Simulation summary

- adsorbate-free TiN(100) paired with non-crystalline SiO₂ bearing 4.1 OH per square nanometre, initial uptake of MoOCl4 after the inhibitor pyridine (100 Pa; a full layer wherever it stays), precursor gas at 10 Pa: transition-state theory on rev-vdW-DF2//r2SCAN+rVV10 (no better than guessing on published processes) (remark: this method missed its lab check on sticking probabilities; first steps on ideal surfaces, not a film's selectivity; one patch of a glass that a learned potential made; the slab has a lower form; this approach missed its lab check on selectivity; uptake on TiN(100) may be too high) log10 of the uptake rate on TiN(100) over that on SiO2 (250 °C) 2.3, log10 of the uptake rate on TiN(100) over that on SiO2 (550 °C) 3.2